Computed values

Formula, Space group, System, Theory, Result
WFeP, P-62m, -, DFT (r2SCAN), mass per unit volume 12.36 g/cm^3; cohesive energy 5.60 eV atom⁻¹; electronic density of states at the Fermi level N(E_F) 0.682 per eV per atom
CdFe2Te4, Pmn2_1, -, DFT (r2SCAN), formation energy -0.15 eV atom⁻¹
K3TlAt4, P6_3/mmc, (21-30) slab, r2SCAN+rVV10, ionization potential 5.25 eV
Sn4Si, P-3m1, -, DFT (r2SCAN), net spin moment 0.00 Bohr magnetons per atom